| crystal | space group | functional | remark | result |
|---|---|---|---|---|
| SrAg2GeSeS3 | P1 | r2SCAN + spin-orbit coupling | - | spin splitting ΔE_VB 0.00 meV; valence-band spin-splitting coefficient α 0.05 eV Å; spin splitting of the conduction band 0.00 meV; spin-splitting coefficient α_CB 0.08 eV Å |
| Ti3Te | I-4 | DFT-r2SCAN | - | average partial charge on titanium by Bader partitioning 0.59 e; average partial charge on tellurium by Bader partitioning -1.77 e |
| Sc2CrInC | P4/mmm | DFT-r2SCAN | - | bare conduction-electron plasma energy E_p 3.34 eV; smallest principal value of unscreened ħω_p 3.03 eV; lowest plasmon energy ħω_pl 14.00 eV; solar absorptance α_s (opaque) 54 %; daylight transmittance of a 10 nm film 29 %; width of the photon-energy range with hyperbolic dispersion 0.00 eV |
| Sc2GeAt2 | R-3m | DFT-r2SCAN | - | non-SOC r2SCAN band gap 0.15 eV |
| Cs2CuPuBr6 | C2/m | r2SCAN+rVV10 shifted to the HSE06 gap | - | direct-transition absorption onset at α = 1 × 10⁴ cm⁻¹ 3.13 eV; calculated absorption edge offset above E_g 0.09 eV; direct-transition absorption onset at α = 10 × 10⁴ cm⁻¹ 5.12 eV; direct contribution to the absorption coefficient at 589 nm 0.00 per μm; theoretical maximum power conversion efficiency of a 0.5 μm thick solar cell from direct absorption 2.4 % |
| Ti2MoCo6Ni3 | R3m | DFT-r2SCAN | - | magnetisation μ_0M 0.33 T; Fermi-level spin polarization -38 % |
| SrLaPt10 | Pmmm | DFT-r2SCAN | - | CIELAB lightness L* 84; a* -1; b* 4; C* (CIELAB color) 5 |
| Na3ThBr7 | Cm | r2SCAN+rVV10 | - | formation energy relative to the convex hull 57 meV/atom; atomization energy per atom 3.65 eV/atom; calculated density 3.90 g/cm^3; energy of formation including the spin-orbit interaction -1.821 eV/atom |
| Dy3S4 | I-43d | DFT-r2SCAN | - | calculated density 7.19 g/cm^3 |
| CoZn2Si | P63/mmc | DFT-r2SCAN | - | E_f -0.16 eV/atom |
| Y2ZnGa2 | P4/mbm | DFT-r2SCAN | - | electric field gradient V_zz at Ga -10.3 ×10²¹ V/m²; asymmetry parameter of the electric field gradient at Ga 0.41; unsigned quadrupole coupling constant (QCC) of Ga 42.6 MHz; highest nuclear quadrupole resonance frequency of gallium 21.9 MHz |
| La4AgIn3 | P4/mmm | DFT-r2SCAN | - | ρ × λ (worst axis) 24.9 ×10⁻¹⁶ Ω m²; current spin polarization -5 % |
| Tl2TbBiS4 | P2/m | r2SCAN+rVV10 shifted to the HSE06 gap | 4f levels left out | calculated absorption edge offset above E_g 0.64 eV; direct-transition absorption onset at α = 10 × 10⁴ cm⁻¹ 2.66 eV; direct contribution to the absorption coefficient at 589 nm 2.7 per μm; theoretical maximum power conversion efficiency of a 0.5 μm thick solar cell from direct absorption 15.5 % |
| BaAu5Sn2 | Immm | DFT-r2SCAN | - | R(450 nm) 55 %; R(550 nm) 61 %; R(633 nm) 62 %; R(650 nm) 61 % |
| Li4AmAs2 | R-3m | DFT-r2SCAN | - | R(450 nm) 33 %; R(550 nm) 28 %; R(633 nm) 23 %; R(650 nm) 23 % |
| Ba2Pt6GaAl | R-3m | DFT-r2SCAN | - | CIELAB lightness L* 77; a* 2; b* -1; C* (CIELAB color) 2 |